1. SrCaAg2Bi2 in P-3m1: r²SCAN+rVV10 orbital-resolved DOS at EF for Sr 4d (eV⁻¹ per Sr atom) 0.023, orbital-resolved DOS at EF for Ca 3d (eV⁻¹ per Ca atom) 0.039, orbital-resolved DOS at EF for Ag 4d (eV⁻¹ per Ag atom) 0.004, orbital-resolved DOS at EF for Bi 6s (eV⁻¹ per Bi atom) 0.003, orbital-resolved DOS at EF for Bi 6p (eV⁻¹ per Bi atom) 0.014
2. CaRhPt in Imma: r2SCAN elastic stiffness constant C44 86.7 GPa, elastic stiffness constant C55 85.4 GPa, elastic stiffness constant C66 54.4 GPa
3. Ba₂RhPtSn₄ in Amm2: r2SCAN density of states at the Fermi energy including spin-orbit interaction 0.42 per eV per atom
4. SrNi₃(CO₃)₄ in R32: r²SCAN+U band gap pressure coefficient 20.2 meV/GPa, calculated hydrostatic deformation potential of the gap (dE_g/dlnV) -2.34 eV, logarithmic volume derivative of the magnetic moment 0.00, bulk modulus 116 GPa
5. Ni2PdB in Cmcm: r2SCAN average Bader charge of Ni 0.13 e, average Bader charge of Pd -0.17 e, average Bader charge of B -0.09 e
6. Y₂RhAu₃Al₄ in P4̄m2: r2SCAN occupation n_4d per Y atom 2.0, barycentre of the filled part of the Y 4d band referenced to the Fermi energy -2.41 eV, occupation n_4d per Rh atom 8.5, barycentre of the filled part of the Rh 4d band referenced to the Fermi energy -2.63 eV, occupation n_5d per Au atom 9.5, barycentre of the filled part of the Au 5d band referenced to the Fermi energy -5.86 eV
7. Sr₂BiAmO₆ in P2₁/c: r2SCAN mh* (11° from c) 1.9 m_e, hole effective mass along b 2.6 m_e, m* of holes at 11° from the normal to (100) 5.3 m_e
8. K₂Np₃VO₁₂ in C2/m: r²SCAN shifted to the HSE06 gap principal refractive index at 589 nm (axis close to the bc-plane normal) 2.12, nb(589 nm) 2.14, principal refractive index at 589 nm (axis inclined 10° to c) 2.19